A surface Co atom (bonded to 9 Co, and to O of the adsorbate; 0.1 Å above the adsorbate-free surface's top heavy atom; one of 2 alike) beside intact adsorbed acetylacetone (enol) on adsorbate-free Co(0001) (coverage 1.19 per nm²) was studied in r²SCAN ΔSCF on r²SCAN+rVV10 geometries (remark: its lab check passed, but had no case like this; about the mean of a spin-split line), where its ΔBE(Co 2p3/2) vs. the substrate peak equals -0.12 eV, its initial-state term of ΔEB(Co 2p3/2) relative to the substrate line equals -0.15 eV and its final-state component of the Co 2p3/2 CLS (referenced to the substrate line) equals 0.03 eV.
Within RPBE ΔSCF on r²SCAN+rVV10 geometries, a surface Co atom (bonded to 7 Si, and to Br of the adsorbate; 0.5 Å below the adsorbate-free surface's top heavy atom; one of 2 alike) beside reacted Br2 (split into 2 × Br (on Co and Si)) on bare CoSi2(111), ending in a Si-Co-Si trilayer (coverage 0.91 per nm²) (remark: its lab check passed, but had no case like this; other products may be lower) is found to have a ΔBE(Co 2p3/2) vs. the substrate peak of -0.31 eV.